Calculated properties

cubic AlBiO3 (at a pressure of 10 GPa) was studied in HSE06+D3(BJ), where its theoretical band gap equals 2.92 eV.